Calculations on the (001) surface of Nb4SbSe8 [F-43m] (5.3 Å film) with PBEsol+DMFT yield a largest lasting moment of a d shell in the paramagnet of 0.383 μB, a largest instantaneous moment of a d shell of 1.693 μB and a mass enhancement of the quasiparticles of 1.357.
With PBEsol+DMFT, we obtain for a neutral Ir vacancy defect in Y$_2$IrNi$_3$ [R-3m, No. 166] (24 atoms per supercell) a largest lasting moment of a d shell in the paramagnet of 0.088 μB and a largest instantaneous moment of a d shell of 1.032 μB.